We ran rev-vdW-DF2 on cyclo[CH2CH2CH2CHCH]_ads → cyclo[CH2CH2CHCHCH]_ads + H_ads at the Si/Ti-terminated Ti5Si3(0001) surface (remark: the program warned about an electronic state) and found that its d(C–H) at the transition state for the bond being cleaved is 1.80 Å, its absolute value of the transition-state imaginary frequency, frozen slab is 738 cm⁻¹, its transition-state net Bader charge of the adsorbate is -1.09 e and its zero-point vibrational energy correction to the forward reaction barrier is -0.15 eV.
We ran DD-PBE0 + transition-state theory with r2SCAN prefactors on interstitial H in amorphous In-Ga oxide (In:Ga = 1:2) (180-atom sample no. 5) (remark: a learned potential made the glass; the activation energy is too high, to judge by measurements) and found that its lg(D0 / cm² s⁻¹), charge state +1, Arrhenius fit over 100–400 °C is -0.3.
When one Si atom on free-standing graphene with a four-atom hole (one C and its three neighbours) is calculated with RPBE-D3(0) on r2SCAN+rVV10 geometries (remark: barely checked against measurements), the energy required to remove the atom from its most stable site to the free-atom state is 3.35 eV and the ΔE_trap at the deepest site (relative to a pristine-sheet adatom, negative if trapped) is -2.92 eV.
We ran ωB97M-V/SMD//B3LYP-D4 on the H3PO4-promoted aqueous-phase hydrolysis of the Si-O linkage in the SiF3-OSiF3 cluster representing SiO2 (3 additional explicit waters, etchant concentration 1 mol/L, associative mechanism, alternative to the lowest-energy path located) (remark: this method missed its lab check; rough, as a constrained structure stands in for a saddle; the vibrations don't confirm a saddle) and found that its Gibbs free energy of activation ΔG‡ at 25 °C for the greatest climb from the reactants or any previously reached minimum is 31.6 kJ mol⁻¹.
When the reaction O-H* + GeBr4 → O-GeBr3* + HBr (first ligand exchange) on hydroxylated monoclinic HfO2 (-111) with terminal and bridging OH densities of 2.3 and 2.3 nm⁻² respectively (periodic cell with a 1.31 nm² cross section) is calculated with r2SCAN+rVV10, the position of the slab's highest filled level on the vacuum scale prior to the reaction step is -7.02 eV and the lowest unoccupied energy level of the starting slab with respect to vacuum is -2.18 eV.
We ran ωB97M-V/SMD//B3LYP-D4 on the first intermediate in the aqueous cleavage of the Ge-O bond of Ge(OH)3-OSiH3 (a cluster model of SiGe's oxide) by HF (4 further explicit waters, etchant at 1 mol/L, associative path; at this point: adduct) and found that its Ge–O(leaving group) Wiberg bond index is 0.56, its IAO partial charge of the central Ge is 1.76 e, its IAO atomic charge on the departing O atom is -0.99 e and its WBI of the newly formed Ge–F bond is 0.45.
When an O atom (bonded to 1 In and 2 Ga; 2.77 Å from the defect) at an O vacancy with one H 2.1 Å away (charge -1; as H on metal; the missing O was bonded to 1 In and 2 Ga; the metals nearest to the vacant site are Ga at 1.4 Å, In at 1.7 Å, Ga at 2.5 Å, Ga at 3.4 Å and Ga at 3.4 Å) in a-InGaO (In:Ga = 1:1) is calculated with LAK on r2SCAN geometries (remark: such values missed their lab check; a learned potential made the glass; the structure isn't a minimum in HSE06; metals trap two of the electrons, and in HSE06 such forms are almost never as stable as charge +1), the ¹⁷O quadrupolar coupling constant C_Q is 5.42 MHz.
When the aqueous conversion of [Fe(C2H4NO2)2(H2O)2] (octahedral, quintet, ligand bound by 2 amine N and 2 carboxyl O) to [Fe(C2H4NO2)2(H2O)3] (octahedral, quintet, ligand bound by 2 amine N and 1 carboxyl O) (balanced by liquid water; ligand, in any protonation state: glycinate) is calculated with PBE0-D3(BJ)/SMD//B3LYP-D4 with no outer waters (remark: not checked against measurements), the Gibbs energy change under standard-state conditions at 25 °C is 24.5 kJ mol⁻¹.
We ran r²SCAN on 0.781 at.% Zn-substituted Si (Fd-3m, impurity density 3.9×10²⁰ cm⁻³) (neutral dopants on a regular lattice, r2SCAN cell of the dopant-free crystal, SOC off) (remark: not checked against measurements; its carriers are neither clearly free nor bound; the valence band edge is ill-defined) and found that its calculated in-gap impurity band centroid above the valence band edge is 0.11 eV, its calculated low-energy edge of the impurity band in the forbidden gap, measured from the VB top is 0.01 eV, its calculated E_top − E_VBM for the impurity band in the gap is 0.24 eV, its fractional occupation of the impurity band in the band gap is 38 %, its Zn character of the in-gap impurity band is 11 % and its in-gap IB weight on the NN atoms of Zn is 21 %.
We ran harmonic transition-state theory on RPBE//rev-vdW-DF2 on the reaction CoH(PF3)4* → Co(PF3)4* + H* on Si-terminated CoSi2(111) precovered with 8.1 H per nm² (1.49 nm² cell) (remark: the layer has a lower arrangement that the search missed; may be too fast, as any rise to the separated fragments isn't counted) and found that its log10 of the reactive uptake coefficient at 300 °C, excluding site blocking by the layer is -10.8.
When a chlorine interstitial defect (Cl_i) in VN (vanadium mononitride) (P-6m2) (most stable configuration, Cl on the site of a displaced N atom, 6 V and 9 N neighboring Cl, host N left off lattice positions, Cl from HCl with H2 evolution) is calculated with r2SCAN+rVV10 on rescaled r2SCAN geometries (remark: not checked against measurements; the lowest interstitial has a host atom off its site, which may take a high barrier to reach; in the undisturbed crystal it would dissolve less, bind to vacancies much more strongly and perhaps move faster; the small cell strains the interstitial, raising its energy), the E_sol (no ZPE) is 9.53 eV and the ZPE-corrected solution energy (ZPE from r2SCAN) is 9.56 eV.
We ran PBE0-D3(BJ)//ωB97X-D3(BJ) on the gas-phase silylation PtCl2(CO)2 + SiHCl3 → Pt(SiCl3)Cl(CO)2 + HCl (remark: not checked against measurements) and found that its ΔHr(T = 298 K) is -34.1 kJ mol⁻¹.
When an O atom (bonded to 1 Ga and 2 Zn at 1.84 to 1.99 Å) in a-InGaZnO (In:Ga:Zn = 2:1:2) (defect-free quenched configuration #6) is calculated with r²SCAN (remark: such values missed their lab check; a learned potential made the glass), the ¹⁷O quadrupolar coupling constant C_Q is 3.74 MHz and the asymmetry parameter of the nuclear quadrupole interaction is 0.44.
When the aqueous cleavage of the Si-N bond of Si(NH2)F2-N(SiH3)2 (a cluster model of silicon nitride) by HF with H3PO4 (3 further explicit waters, etchant at 1 mol/L, its parts already together, associative path) is calculated with ωB97M-V/SMD//B3LYP-D4 (remark: this method missed its lab check; another of the molecules may react from a side branch more easily; rough, as its top isn't a saddle; ωB97M-V's Si-N barriers are far below those from measured etch rates), the contribution of the gas-phase electronic energy to Δ‡G at T = 25 °C is -55.5 kJ mol⁻¹, the ΔΔG‡_solv (continuum model, 25 °C) is 17.8 kJ mol⁻¹, the ZPE correction to the activation free energy at 25 °C is 10.0 kJ mol⁻¹, the thermal enthalpy term ΔH‡_therm of the Gibbs energy of activation at 25 °C is 0.6 kJ mol⁻¹ and the −TΔS‡ at 25 °C is 54.5 kJ mol⁻¹.
When the (10-10) Ni2Al3 surface (P-3m1) (D513 structure, 17.3 Å slab, relaxed in the 1×1 cell, cut between atomic planes 1.16 Å apart, with Al outermost on one side and Ni and Al on the other, on the side cut with Al outermost, for the Ni atom 2.20 Å below the outermost atom) is calculated with r²SCAN, the vertical shift from the bulk lattice site (positive towards the vacuum) is 0.04 Å, the magnitude of the lateral shift from the unrelaxed bulk position is 0.02 Å, the Bader effective charge Q is -2.54 e and the minimum Ni-Al distance is 2.425 Å.
When Au on Ge's site in rutile GeO2 (P42/mnm) (charge 0, spin 1/2, about C2h symmetry, nucleus: Au with 6 O at 1.96 to 2.10 Å, part of the defect and with the most spin) is calculated with r2SCAN on HSE06 geometries (remark: transition-metal guests' couplings missed their lab check; the orbital term is left out, and may be large), the isotropic part of the ¹⁹⁷Au hyperfine tensor is -103 MHz and the b(¹⁹⁷Au) (A∥ = A_iso + 2b) is 18.9 MHz.